Within r²SCAN+rVV10, a surface W atom (bonded to 10 W, and to Cl and Mo of the adsorbate; 0.1 Å above the adsorbate-free surface's top heavy atom; one of 2 alike) beside reacted MoOCl4 (split into Cl2Mo (on W), O (on W) and 2 × Cl (on W)) on bare W(110) (coverage 0.88 per nm²) (remark: other products may be lower) is found to have a min. W-W bond distance of 2.69 Å, a longest W–W bond of 3.20 Å, a W–Cl bond length to the adsorbate of 2.54 Å and a W–Mo bond length to the adsorbate of 3.16 Å.